Calculated properties

## Sc2ZrGaN [#123]
r2SCAN+D3(BJ)-ATM results
density of states within about 0.2 eV of the Fermi energy: 0.459 states/eV per atom

## BaCdCu2Zn [#119]
r²SCAN results
formation energy per atom: -0.06 eV atom⁻¹